Formula; Symmetry; System; Theory; Remark; Result
trigonal calcium lead telluride (CaPb2Te3); #164; -; r2SCAN meta-GGA; -; E_f -1.0 eV atom⁻¹
orthorhombic Sc-Ru-Au compound Sc6Ru3Au2; #71; -; PET-OMat-S (machine-learned potential); -; K_0 108 GPa
tetragonal Hf-Ir-Co compound Hf5Ir4Co; #123; -; DFT (PBEsol); not the ground state; theoretical bandgap 0.0 eV
rhombohedral cesium rhodium sulfide (CsRhS2); #160; -; HSE06 hybrid DFT; -; theoretical E_g (direct) 2.419 eV
Ba3Sr3Zn2CdIn3; Imm2; -; r2SCAN meta-GGA; -; theoretical bandgap 0.0 eV
trigonal As1 In4 N2 Sb1; #156; -; MACE-MPA-0 (machine-learned potential); -; cell volume per atom 23 Å³ per atom
trigonal Al2 As1 Ga2 N3; #156; -2.4% uniaxial strain along [0001]; DFT (PBEsol); -; cell volume per atom 13 Å³ per atom
tetragonal Cu-Sn-Bi compound CuSnBi; #107; -; BEEF-vdW; -; theoretical bandgap 0.0 eV